Simulation summary

r2SCAN+DMFT at 600 K with a fixed double counting predicts that PdPt3Cu6 (P21/m, #11) has a proportion of states on the magnetic ions at the poorer edge of the DMFT band gap, defined as 0 if the gap is absent or set by a broad band of 0.00 %.

r2SCAN predicts that ZrMo2O5 (P-1, #2) has a formation energy from the elements of -2.51 eV atom⁻¹.

r2SCAN predicts that KLaTc2O6 (R32, #155) has a net spin moment of 0.00 μB per atom.

r2SCAN predicts that TiTaCr (Imma, #74) has a formation energy from the elements of 0.07 eV atom⁻¹.

r2SCAN+U gives Fe7O8 (P-1, #2) a shear modulus μ of 69 GPa and an elastic modulus (E) of 181 GPa.

r2SCAN predicts that Ti7Mn8Sn5 (Cmcm) has an average volume per atom of 17.3 Å3/atom.

r2SCAN predicts that Au3IrOF4 (C2) has a net spin moment of 0.00 μB per atom.

r2SCAN gives Cs2AgAu (Fm-3m) a net spin moment of 0.00 μB per atom.

r2SCAN gives Nb2AlC MAX phase an average volume per atom of 14.6 Å3/atom.

r2SCAN+U predicts that GdTiO3 (Cmcm) has a theoretical smallest direct gap of 1.81 eV.

r2SCAN+rVV10 gives MgMnFeS3 (P4/nmm, #129) a largest atomic magnetic moment of 4.35 μB, a μ_0M_s of 0.00 T, a modulus of the electron spin polarization P(EF) of 0.00 % and a FM stabilisation energy against the most favourable competing order of -172 meV per magnetic atom.

r2SCAN gives the (031) surface of CoNi4Cu (Pmmm) an electron work function of 4.95 eV.

r2SCAN gives TaNb4Fe4Si4 (I4/m, #87) a crystal density of 7.90 g/cm3, a decomposition energy ΔEd (compound minus competing phases) of 17 meV/atom, a cohesive energy (E_coh) of 6.00 eV atom⁻¹ and an electronic density of states at the Fermi level N(EF) of 0.43 per eV per atom.

r2SCAN+rVV10 gives TiSeF8 (Immm, #71) a crystal density of 3.64 g/cm3, a decomposition energy ΔEd (compound minus competing phases) of 235 meV/atom and a cohesive energy (E_coh) of 3.98 eV atom⁻¹.

r2SCAN+rVV10 predicts that GaNbWS5 (P3) has a formation energy from the elements of -0.98 eV atom⁻¹.

r2SCAN predicts that LaIn3O6 (P21/c, #14) has a crystal density of 6.99 g/cm3 and a decomposition energy ΔEd (compound minus competing phases) of 20 meV/atom.

HSE06 gives copper(II) oxysulfate (Fddd, #70) a theoretical band gap of 3.71 eV.

r2SCAN+U predicts that NiFe2SiO6 (Cmcm, #63) has a theoretical band gap of 1.26 eV.

r2SCAN+U gives LaMnRhO4 (P3, #143) an average volume per atom of 12.2 Å3/atom.

r2SCAN gives RaBiO3 (R3, #146) a crystal density of 8.42 g/cm3, a decomposition energy ΔEd (compound minus competing phases) of 118 meV/atom and a cohesive energy (E_coh) of 4.28 eV atom⁻¹.

r2SCAN gives PdSi6 (Cm, #8) an average volume per atom of 18.9 Å3/atom.

r2SCAN predicts that Mn2FeS3 (P4/nmm, #129) has a B0 of 63 GPa.

r2SCAN+U predicts that PbFe2TeO6 (Cmc21, #36) has a formation energy from the elements of -1.45 eV atom⁻¹.

r2SCAN+rVV10 predicts that Fr6Te2S (I4/mmm, #139) has a shear modulus μ of 4 GPa and an elastic modulus (E) of 11 GPa.

r2SCAN predicts that Co2GeAs (P-6m2, #187) (remark: the magnetic order is undecided) has a FM stabilisation energy against the most favourable competing order of -1.1 meV per magnetic atom.

r2SCAN+rVV10 gives the (100) surface plane of cesium dibromoiodate(I) (Pnma, #62) a surface energy γ of 0.20 J/m2.

r2SCAN gives CoFeTe2 (Pc, #7) an average volume per atom of 25.9 Å3/atom.

r2SCAN gives ZrSi3 (Pmma, #51) (spin-restricted) a crystal density of 3.87 g/cm3, a cohesive energy (E_coh) of 5.38 eV atom⁻¹ and an electronic density of states at the Fermi level N(EF) of 0.164 per eV per atom.

r2SCAN predicts that Ho2CuO4 (I4/mmm) (remark: 4f moments left out) has a net spin moment of 0.00 μB per atom.

r2SCAN+U gives V3SeF7 (C2/c, #15) a largest atomic magnetic moment of 1.52 μB, a μ_0M_s of 0.00 T and a FM stabilisation energy against the most favourable competing order of -6 meV per magnetic atom.

r2SCAN+rVV10 predicts that Ce2Co3P2N2 (P4/nmm, #129) has an average volume per atom of 13.3 Å3/atom.

r2SCAN+rVV10 predicts that the (100) surface plane of Na2BaSnTe4 (I-42m, #121) has a surface energy γ of 0.35 J/m2.